adsorbed Al(C5H7O2)Cl<sub>2</sub> on the mixed Al–Co-terminated (110) facet of CoAl, acac: acetylacetonate by detailed balance with unit sticking on optB88-vdW//rev-vdW-DF2 (remark: the same calculation in rev-vdW-DF2 missed its lab check on binding energies) -> log10 of the desorption rate constant in s⁻¹ (200 °C) -1.2, log10 of the desorption rate constant in s⁻¹ (300 °C) 2.5, log10 of the desorption rate constant in s⁻¹ (400 °C) 5.0
CH3C adsorbed on Si-terminated C49-TiSi2(021) (axes a < c < b) by rev-vdW-DF2 -> net Bader charge on the adsorbate -1.73 e, work function change on adsorption (one adsorbate per 1.36 nm²) -0.24 eV, highest harmonic wavenumber of the adsorbate 2989 cm-1
Ru(cyclo[CH2CHCHCHCHCH]) adsorbed on Ru(0001) precovered with 9.8 O per nm², 1.02 nm² cell by rev-vdW-DF2 (remark: this method missed its lab check on clean surfaces; it binds differently on the clean surface) -> change in adsorption energy from the clean surface (positive if weaker) 0.42 eV
In-doped wurtzite AlN with In on 25% of cation sites, filling adjacent (0001) planes one after another, stress-free, Al36In12N48 cell, uniform polarization reversal through the layered hexagonal structure by r2SCAN+rVV10 -> volume per cation site (at the transition state) 22.42 Å³, c/a ratio (at the transition state) 1.274, calculated band gap (at the transition state) 2.74 eV
HfO<sub>2</sub>:Nd (Pca2₁, 18.8% cation-site substitution, 4.69% of O sites vacant for charge balance), stress-free, one quasi-random Hf26Nd6O61 cell, single domain, axis 1 the long one and 3 along the polarization as counted from fluorite by hybrid DFT (HSE06) (remark: not checked against measurements; the polar phase is strongly distorted) -> elastic constant C11 336 GPa, elastic constant C22 364 GPa, elastic constant C33 365 GPa, elastic constant C23 129 GPa, elastic constant C13 109 GPa, elastic constant C12 124 GPa
clean GaAs(110), adsorbed product of the step MoO2Cl2 → MoO2Cl* + Cl*, coverage 0.74 per nm² by r2SCAN on r2SCAN+rVV10 geometries (remark: the product may have lower forms) -> shift of the vacuum level by the adsorbate (relative to the adsorbate-free surface) 0.14 eV
CH<sub>3</sub>C(C)O(ads) on Rh(111) by rev-vdW-DF2 -> shortest bond from adsorbate C to surface Rh 1.95 Å, shortest bond from adsorbate O to surface Rh 2.10 Å, longest C-C bond length within the adsorbate 1.50 Å, C-H bond length within the adsorbate 1.10 Å, C-O bond length within the adsorbate 1.31 Å
AuAl<sub>2</sub> (Fm-3m, no. 225), O bound to the Al vacancy, O next to 3 Al, one Au atom moved from its own site to a site of Al by PBEsol on rescaled r2SCAN geometries (remark: not checked against measurements) -> binding energy of interstitial O to the vacancy (positive if they attract, without zero-point energy) 1.16 eV, binding energy of interstitial O to the vacancy (positive if they attract, with zero-point energy from r2SCAN) 1.16 eV
H_i defect in amorphous In-Ga oxide, cation ratio In:Ga = 1:5 by DD-PBE0 (remark: a learned potential made the glass; the activation energy is too high, to judge by measurements) -> standard deviation over samples of the long-range migration barrier from the deepest site (charge +1) 0.16 eV
SiO<sub>2</sub>/Si<sub>0.5</sub>Ge<sub>0.5</sub>(001) interface with the Si<sub>0.5</sub>Ge<sub>0.5</sub> strained to Si, Si dangling bond (backed by two Si and one Ge, a model of the Pb1 centre) near the interface, 1.0 Å into the Si0.5Ge0.5 from interface 1, total charge 0, reaction: Si• + H2 → Si-H + H by r2SCAN+rVV10 + transition-state theory with a kT/h prefactor (remark: one path at one site in one model; the same calculation in HSE06 missed its lab check) -> log10 of the zero-point-corrected forward rate per second (at 125 °C) -0.9, log10 of the zero-point-corrected forward rate per second (at 400 °C) 5.0
HfO<sub>2</sub> (Pca2<sub>1</sub>, no. 29), Mo substituting for Hf by DD-RSH-CAM (remark: less sure for a partly filled d or f shell; a charge may not be stable) -> transition level above valence band (-1/-2) 6.22 eV, transition level below conduction band (-1/-2) 0.89 eV, transition level above valence band (-2/-3) 6.29 eV, transition level below conduction band (-2/-3) 0.81 eV, transition level above valence band (-3/-4) 6.30 eV, transition level below conduction band (-3/-4) 0.81 eV
unsupported 6-cation-layer (100) slab cleaved from ferroelectric o-ZrO<sub>2</sub> (Pca21), polar axis c, with 1 HCl taken up on each face per 26 Å² cell by r2SCAN+rVV10 (remark: not checked against measurements) -> effective coordination number in cation layer 1 (counted from the surface, mean of both faces) 6.0, effective coordination number in cation layer 2 (counted from the surface, mean of both faces) 6.5, effective coordination number in cation layer 3 (counted from the surface, mean of both faces) 6.6
reaction of NbI<sub>5</sub> with HCl to form NbClI<sub>4</sub> and HI in the gas phase by PW6B95-D3(BJ)//ωB97X-D3(BJ) (remark: the same calculation in ωB97M-V missed its lab check on transition metals' reaction enthalpies) -> reaction enthalpy at 298 K -3.3 kJ/mol
clean (111) surface of iridium, reaction Ru(tmm)(CO)3 → C7H5O3Ru* + H* (by C-H scission; Ru(tmm)(CO)3 = tricarbonyl(trimethylenemethane)ruthenium), 1.02 nm² cell, gas at 10 Pa by transition-state theory on rev-vdW-DF2//r2SCAN+rVV10 (remark: this method missed its lab check on sticking probabilities; with estimated vibrations) -> log10 of the reverse rate constant in s⁻¹ (250 °C) 9.6, log10 of the reaction probability per collision (250 °C) 0.0
adsorbed layer of P atoms on Cu(111), 0.9 nm² cell by rev-vdW-DF2 -> work function (15.5 per nm²) 4.81 eV, mean Bader charge per adsorbate (15.5 per nm²) -0.09 e
gas-phase reaction BiCl2(SMe) → BiCl2 + SMe by ωB97M-V//PBE0-D3(BJ) (remark: not checked against measurements) -> bond dissociation enthalpy at 298 K 210.0 kJ/mol, Gibbs energy of reaction at 298 K and 1 bar 161 kJ/mol, Gibbs energy of reaction at 500 K and 1 bar 126 kJ/mol, Gibbs energy of reaction at 700 K and 1 bar 92 kJ/mol